Simulation summary

vdW-DF2 predicts that GaTaO₄ (Cmmm, #65) has a ΔHf of -2.69 eV/atom.
PBEsol gives Be₄Te₃Se (Amm2, #38) a lowest optical phonon frequency at Γ (imaginary shown as negative) of 24.44 1/cm.